Computed values

Task: estimate the DFT-PBEsol result for a (10-10)-oriented wurtzite AlN surface (10.8 Å film).
Answer: ionization potential 5.72 eV
Experiment gives AlN (P63mc) an ionisation energy of 9.5 eV (air-exposed epitaxial film, unchanged after sputter and anneal, synchrotron ARUPS).

Q: What does DFT-r2SCAN give for a (001)-oriented ZrS2 surface (P21/c, no. 14) (15.6 Å film)?
A: The electron affinity is 4.41 eV.

Task: estimate the DFT-PBEsol result for Re7B3 (P63mc, no. 186).
Answer: density of states within about 0.4 eV of the Fermi level 0.507 states/eV per atom

Q: What does DFT-PBE give for a (0001)-oriented corundum-type V2O3 surface (R-3c, no. 167) (9.6 Å film) (remark: doubtful)?
A: The largest spin moment on one atom is 1.778 μB.